Relaxed structures from a DFT study of interstitial O near the interface of amorphous Al2O3 on amorphous InGa3Zn2O8

They can include metastable forms and reference structures, such as a clean host or a free molecule. Learned potentials proposed many of the starting structures, and made any amorphous part.

A periodic cell (Al104Ga60In20O317Zn40, charge -2), relaxed in HSE06:
541
Lattice="11 11 0 -11 11 0 0 0 25.3497" pbc="T T T"
Ga -2.63 3.927 0.206
O -3.131 9.355 0.225
O 7.873 9.356 0.228
Ga -2.63 14.95 0.226
O 0.28 9.898 0.282
O 0.281 20.897 0.268
In 2.525 3.9 0.412
In 2.519 14.89 0.403
O -5.394 7.182 0.696
O 5.608 7.191 0.71
Zn -3.437 11.303 0.712
Zn 7.572 11.308 0.695
Zn -7.412 11.691 0.687
Zn 3.588 11.676 0.671
Ga -1.415 9.073 0.934
Ga 5.534 16.229 0.93
Ga -1.411 20.076 0.932
Ga 3.439 7.337 0.986
Ga -5.462 16.236 0.951
Ga 3.44 18.33 0.97
O -2.039 5.477 1.118
O 3.683 5.469 1.12
O -2.05 16.503 1.144
O 3.679 16.46 1.107
O 1.514 7.718 1.18
O -5.218 14.181 1.199
O 5.781 14.175 1.184
In -0.018 17.187 1.244
O 1.514 18.715 1.171
In -0.01 6.182 1.257
O -2.009 2.833 1.564
O -2.009 13.866 1.584
O 0.35 0.982 1.731
Zn -0.06 2.87 1.659
O -7.71 10.117 1.736
O 3.282 10.122 1.747
O -8.031 13.309 1.679
O 2.967 13.299 1.668
Zn -0.065 13.863 1.677
O 0.338 11.978 1.758
Zn -9.555 9.708 1.883
Zn 1.436 9.703 1.9
O -2.007 10.537 2.134
O 8.996 10.539 2.139
O -4.705 11.344 2.191
O 6.293 11.331 2.166
O 0.76 4.464 2.343
O -1.116 7.786 2.331
O 0.746 15.477 2.337
O -1.109 18.801 2.34
Ga -4.929 13.091 2.614
Ga 6.051 13.074 2.59
Zn -2.694 6.397 2.74
O -7.06 7.816 2.729
O -5.008 5.505 2.756
O 3.937 7.821 2.75
O -5.002 16.516 2.779
Zn -2.687 17.415 2.778
O -3.742 8 3.056
O 7.253 8.005 3.086
Ga 10.305 11.376 3.143
Ga -0.716 11.365 3.176
Zn -2.289 3.618 3.261
Ga -5.374 7.286 3.282
Ga 5.619 7.291 3.312
Zn -2.284 14.668 3.282
Ga -7.134 9.868 3.445
Ga 3.851 9.87 3.46
In -3.691 10.003 3.482
In 7.298 10.008 3.474
Ga -8.148 13.019 3.464
Ga 2.829 12.998 3.45
O 0.385 9.825 3.606
O 0.407 20.848 3.603
O 4.665 13.505 3.838
O 0.971 6.716 3.856
O -3.672 13.44 3.903
O 7.298 13.395 3.91
O -6.322 13.528 3.857
Zn 4.791 15.546 3.877
Zn -6.19 15.559 3.915
O 0.98 17.733 3.871
Ga -0.274 8.059 3.968
Ga -0.252 19.086 3.965
Ga 1.296 4.807 4.081
O 2.855 11.341 4.142
O -8.105 11.35 4.128
Ga 1.283 15.822 4.068
O -2.307 5.206 4.242
O -0.975 1.845 4.266
Zn 2.816 7.127 4.301
O -0.974 12.857 4.288
O -2.29 16.242 4.301
Zn 2.839 18.13 4.282
O -5.561 9.729 4.365
O 5.428 9.756 4.381
O 1.792 2.951 4.585
O 3.134 5.209 4.648
O 1.783 13.961 4.559
O 3.127 16.203 4.628
O 8.677 10.65 4.934
O -2.302 10.665 4.913
O -8.011 8.906 5.006
O 2.976 8.908 5.011
O -5.844 7.201 5.104
O 5.158 7.217 5.138
Zn -9.352 10.337 5.144
Zn 1.606 10.306 5.153
Ga -2.682 12.509 5.208
Ga 8.328 12.487 5.196
Ga 5.497 13.404 5.543
O -0.952 7.995 5.633
Ga -5.528 13.422 5.581
O -5.074 15.224 5.615
O 5.916 15.213 5.573
O -0.897 19.034 5.648
O 0.572 4.705 5.823
O 0.554 15.714 5.81
Zn -0.3 2.944 5.905
Zn -0.32 13.945 5.896
Ga -6.345 8.835 5.954
Ga 4.623 8.84 5.968
O -4.365 12.082 6.003
In -3.193 4.951 6.14
O 6.664 12.106 6.09
In -3.166 15.969 6.211
Zn 4.836 5.844 6.396
Zn 4.841 16.838 6.363
O -2.236 2.822 6.463
In 2.459 3.852 6.549
O -2.267 13.862 6.493
In 2.466 14.831 6.487
Zn -0.18 17.358 6.62
Zn -0.195 6.34 6.653
In -1.837 9.544 6.717
In 9.18 9.575 6.718
O 0.616 10.279 6.747
O 4.069 13.402 6.719
O -10.289 10.293 6.769
O -6.943 13.426 6.765
O -6.426 10.418 6.985
O 4.569 10.424 6.993
O -3.873 9.163 7.185
O 7.164 9.166 7.235
O -1.772 5.61 7.35
Ga -4.648 10.812 7.366
Ga 6.337 10.788 7.397
O 0.985 13.499 7.428
O -1.761 16.728 7.444
O 0.973 2.501 7.476
O 1.395 7.11 7.457
O -4.656 5.99 7.588
O -4.637 16.996 7.604
O 1.388 18.065 7.562
O 3.659 5.099 7.721
O -6.698 8.026 7.735
O 3.674 16.044 7.673
O 4.274 8.043 7.775
Zn -9.471 11.649 7.845
Zn 1.503 11.618 7.791
Ga 0.826 8.748 7.897
Ga 0.969 19.775 7.878
O -2.094 11.3 7.98
O 8.939 11.269 8.079
Ga 4.473 12.896 8.433
O -0.915 8.84 8.536
Ga -6.49 12.893 8.479
In -2.96 13.212 8.521
In 8.088 13.223 8.457
O -0.807 19.87 8.478
O -4.819 12.168 8.621
Zn 3.023 17.69 8.638
Zn 2.926 6.723 8.681
In -4.713 7.794 8.743
Ga -7.05 9.757 8.674
Ga 3.894 9.769 8.685
O 6.169 12.166 8.682
In 6.236 7.798 8.76
O -7.79 11.703 8.896
O 3.181 11.713 8.882
Ga -5.497 15.818 8.93
Ga 5.496 15.807 8.898
O -3.844 3.981 9.017
O 2.079 9.477 8.983
O -8.839 9.434 9.067
O -3.821 15.018 9.084
Zn -2.194 5.24 9.171
Ga 0.409 13.783 9.206
Zn -2.152 16.164 9.224
Ga 0.412 2.78 9.275
O -1.332 3.202 9.505
O -1.312 14.258 9.492
O -5.434 9.641 9.622
O 5.559 9.704 9.586
O 0.327 11.91 9.63
O -6.472 14.304 9.64
O 4.518 14.281 9.632
O 0.356 0.875 9.71
Ga -1.348 10.949 9.657
O 1.686 3.982 9.831
O -3.108 7.077 9.848
Ga 9.68 10.975 9.786
O 1.666 14.995 9.808
O -0.56 6.244 9.904
O -6.154 6.26 9.881
O 4.988 6.295 9.924
O -3.124 18.257 9.922
Ga -1.43 18.92 9.909
Ga -1.412 7.844 10.217
O -0.766 17.279 10.296
Zn 1.947 11.025 10.383
Zn -8.877 11.121 10.471
O -2.712 12.04 10.492
Zn 6.339 11.251 10.56
O 8.266 11.997 10.566
O 2.429 6.924 10.73
Ga 3.135 3.351 10.838
Ga 3.115 14.341 10.804
O 2.362 17.916 10.834
O -1.105 9.64 10.908
Zn -4.491 10.869 10.957
O -1.166 20.488 10.973
In 0.837 5.496 11.131
In 0.846 16.436 11.179
O 3.129 9.862 11.336
O -7.897 9.846 11.496
O -8.571 12.814 11.549
O 2.444 12.784 11.524
In -1.85 2.634 11.624
In -1.863 13.623 11.613
Ga 4.372 6.411 11.681
Zn -3.204 17.334 11.722
Ga 4.238 17.405 11.657
Zn -3.291 6.339 11.769
O -0.049 3.63 11.919
O 0.007 14.565 11.939
O 3.606 4.673 12.034
Ga 2.348 8.373 12.007
O -5.645 12.108 12.035
O 5.37 12.075 12.047
O 3.519 15.659 12.045
Ga 2.245 19.377 12.047
O -2.85 4.45 12.114
O -2.742 15.501 12.144
O -1.74 7.479 12.177
O -5.07 6.965 12.322
O 6.062 6.953 12.342
O -3.696 9.511 12.255
Zn 3.712 11.241 12.538
Ga -1.883 9.268 12.562
O -0.649 1.17 12.836
Ga 1.078 12.591 12.818
Ga -1.162 20.103 12.806
Ga 1.161 1.538 12.878
Zn -7.056 10.937 12.88
O -0.722 12.218 12.852
O -2.53 18.879 12.932
O 3.634 7.497 13.046
O 0.625 19.332 13.033
O -7.454 7.553 13.114
O 0.942 8.452 13.123
O 0.77 5.632 13.24
Ga -4.929 8.536 13.299
O 0.59 16.65 13.279
Ga 6.212 12.888 13.418
Ga -4.883 13 13.389
Ga 6.687 8.257 13.506
O 2.007 11.15 13.515
Al 0.066 4.088 13.62
O -8.972 11.081 13.611
O 8.053 13.133 13.622
O -3.023 13.159 13.591
O 6.005 14.691 13.698
O -4.999 14.803 13.677
Al 0.025 15.051 13.657
Al -3.16 4.111 13.811
Zn 4.107 4.243 13.798
O 6.542 10.051 13.789
Al -3.166 15.142 13.823
Zn 4.145 15.193 13.776
O -5.512 10.182 13.956
O 1.274 2.895 14.088
O 1.263 13.885 14.089
Al 0.76 7.092 14.165
O -1.486 10.047 14.2
Al 0.669 18.035 14.295
O 9.704 10.073 14.353
Ga -1.665 11.999 14.518
O -1.429 4.082 14.567
Ga 9.455 12.005 14.555
O -1.461 15.033 14.593
O -3.495 5.646 14.739
O -3.482 16.643 14.811
Al 3.728 7.511 14.855
Al -7.318 7.486 14.956
O 4.212 5.739 15.091
O -0.704 7.257 15.123
O 5.796 7.641 15.105
O -5.241 7.686 15.06
O 3.323 9.305 15.122
Al 1.939 10.445 15.106
O 5.537 12.386 15.12
O -5.578 12.563 15.142
O 4.212 16.715 15.068
O -7.782 9.247 15.243
Al -9.043 10.5 15.249
O 2.071 6.795 15.29
Al 6.482 10.86 15.322
O 2.041 17.714 15.294
O -0.712 18.314 15.315
Al -4.833 10.974 15.382
O 3.252 3.495 15.537
Al -1.066 8.978 15.544
O 3.309 14.422 15.493
Al -5.095 5.84 15.595
Al -5.102 16.829 15.638
Al -2.217 6.496 15.697
O -3.121 11.379 15.803
Al 1.408 13.481 15.849
Al -2.269 17.541 15.813
Al -1.085 20.048 15.821
O -0.454 1.935 15.884
Al 1.444 2.551 15.867
Al 2.519 5.17 15.918
O 8.092 11.371 15.906
O -0.525 12.882 15.868
Al 2.548 16.075 15.906
O -2.672 8.254 16.023
O 0.538 9.69 16.008
O 2.228 11.924 16.046
O 8.281 8.298 16.12
O -8.719 11.997 16.106
O 0.576 20.731 16.117
O 0.834 4.299 16.184
Al 4.818 13.721 16.17
Al -6.26 13.814 16.244
O 0.84 15.246 16.16
Al -1.101 3.615 16.383
Al -1.142 14.571 16.387
O 5.719 9.845 16.522
O -5.169 15.192 16.537
O 5.859 15.157 16.477
O -5.329 9.829 16.602
Al -4.347 8.284 16.676
Al 6.585 8.266 16.744
Al 4.048 9.395 16.743
Al -6.981 9.328 16.837
O -2.837 2.883 16.92
O -1.963 5.207 16.904
O -2.867 13.865 16.926
O -1.963 16.179 16.942
O -6.954 7.605 17.018
O 4.119 7.683 17.032
O -4.237 6.437 17.119
O -4.203 17.427 17.162
Al -3.61 4.421 17.337
Al -2.989 12.189 17.409
Al -3.619 15.409 17.371
Al 8.056 12.227 17.466
O 4.356 12.938 17.645
O 2.677 16.273 17.645
O 2.69 5.338 17.656
O -8.13 10.214 17.704
O 2.862 10.186 17.651
O -6.658 12.995 17.711
Al 1.07 9.613 17.779
O 1.583 13.513 17.812
O 1.59 2.56 17.856
Al 2.708 12.006 17.918
Al 1.108 20.63 17.855
Al -8.29 12.049 17.969
O -0.658 3.485 18.242
Al 2.942 7.014 18.164
O 1.468 7.952 18.207
O -0.652 14.454 18.231
Al 1.209 15.327 18.237
Al 2.893 17.944 18.169
O 1.456 18.947 18.229
Al 1.232 4.376 18.255
O -0.676 9.117 18.344
O -4.411 11.642 18.313
O 6.618 11.642 18.322
O -0.707 20.128 18.296
O -4.059 8.577 18.419
O 6.9 8.571 18.473
O -1.602 11.799 18.452
O 9.425 11.843 18.518
Al -0.018 1.846 18.609
O 0.178 5.754 18.618
O 0.931 11.211 18.623
Al -0.033 12.798 18.571
O 0.18 16.736 18.602
O -10.063 11.241 18.654
Al -3.676 6.87 18.887
Al -3.678 17.87 18.928
Al -1.464 5.075 18.984
Al -0.178 7.461 19.001
Al -1.467 16.06 18.973
Al -0.188 18.444 18.991
O -3.426 4.793 19.055
O -1.946 6.865 19.11
O -3.424 15.778 19.087
O -1.943 17.863 19.097
Al -5.8 12.57 19.231
Al 5.199 12.564 19.196
Al -4.549 10.087 19.358
Al 6.453 10.1 19.395
Al -1.477 10.274 19.402
Al 9.534 10.292 19.413
O -6.197 9.36 19.643
O 4.803 9.381 19.67
O -7.529 11.933 19.701
O 3.476 11.928 19.66
O 3.546 6.84 19.796
O 3.523 17.813 19.791
O -4.967 6.463 20.045
O 1.928 15.256 20.046
O 1.949 4.283 20.055
O 6.042 6.457 20.086
O -4.965 13.923 20.146
O 6.024 13.938 20.108
O -2.991 10.078 20.238
O 0.533 1.921 20.321
O 8.027 10.086 20.25
O 0.519 12.902 20.283
Al -9.953 11.174 20.529
Al 1.029 11.157 20.507
Al -4.776 15.714 20.521
Al 6.218 15.726 20.491
Al -6.02 7.835 20.633
Al 4.987 7.851 20.645
O -8.849 9.743 20.603
O 2.147 9.748 20.614
O -5.197 11.476 20.618
O 5.811 11.498 20.616
O -1.146 4.706 20.705
O 0.268 7.49 20.719
Al -7.164 10.452 20.684
Al 3.82 10.467 20.678
O -1.151 15.706 20.697
O 0.259 18.486 20.706
Al 3.016 5.512 20.805
Al 2.996 16.484 20.797
O -0.54 10.405 20.855
O -0.513 21.389 20.853
Al 1.408 3.077 21.24
Al 1.38 14.05 21.229
O 4.444 4.615 21.384
O 4.437 15.613 21.37
Al -4.352 12.824 21.483
Al 6.64 12.858 21.455
Al 0.127 16.815 21.548
Al 1.798 19.144 21.543
Al 0.139 5.821 21.557
Al 1.802 8.153 21.555
O -4.687 8.57 21.63
O 6.326 8.583 21.633
O 1.903 6.265 21.943
O -7.335 8.23 21.878
O 3.671 8.238 21.894
Al -3.327 9.561 21.897
Al 7.686 9.567 21.909
O 1.887 17.247 21.933
O -3.751 4.896 22.013
O -2.678 13.35 21.985
O 8.313 13.355 21.968
O -3.744 15.889 22.036
Al -2.071 4.224 22.149
O 2.76 13.461 22.243
Al -2.062 15.216 22.157
O -9.895 11.392 22.322
O 1.092 11.408 22.304
O -8.227 13.461 22.254
O 0.534 4.024 22.405
O 0.501 14.992 22.4
O -7.001 10.936 22.483
O 3.995 10.948 22.474
Al -0.305 10.192 22.632
Al 4.206 14.404 22.645
Al -0.297 21.182 22.635
O -1.838 9.056 22.737
Al -6.784 14.405 22.658
O -1.826 20.053 22.74
O -1.131 6.033 22.793
O -5.3 13.461 22.848
O 5.697 13.471 22.83
O -1.135 17.03 22.788
O -3.82 11.098 22.851
O 7.188 11.089 22.864
Al 2.566 11.84 23.048
O 0.888 19.819 23.048
O 0.887 8.835 23.056
Al -8.422 11.841 23.055
Al -4.362 5.781 23.431
O -5.932 6.403 23.415
O 5.073 6.406 23.428
Al 8.505 12.357 23.449
Al -4.359 16.78 23.445
Al -6.706 7.931 23.47
Al 4.29 7.929 23.484
Al -5.543 10.816 23.523
Al 5.457 10.813 23.51
Al -2.491 12.357 23.468
Al -1.676 7.477 23.559
Al -1.676 18.472 23.56
O -1.68 3.762 23.923
O -0.989 11.481 23.9
O 10.009 11.483 23.887
O -1.685 14.769 23.944
O -3.352 7.112 24.034
O -3.35 18.115 24.04
Al 0.084 3.984 24.066
O -5.542 9.157 24.148
Al 0.08 14.968 24.07
O 5.456 9.159 24.153
O -6.894 14.495 24.418
O 4.099 14.492 24.406
O 2.962 8.034 24.639
O 2.963 19.03 24.627
O -8.842 11.573 24.708
O 2.149 11.566 24.701
O -4.309 4.587 24.813
Al 1.126 8.395 24.791
Al -5.241 13.591 24.771
Al 5.755 13.593 24.752
O -4.305 15.596 24.833
Al 1.129 19.389 24.783
O -5.846 11.871 24.897
O 5.152 11.874 24.882
O -3.431 12.9 24.869
O 7.569 12.909 24.853
O 0.968 5.156 25.021
O -0.661 7.709 24.999
O 0.964 16.15 25.012
O -0.66 18.704 24.999
O 0.557 2.603 25.061
Al -4.349 8.197 25.058
Al 6.65 8.2 25.063
O 0.558 13.596 25.076
Al 0.443 0.761 25.219
Al 0.44 11.754 25.238
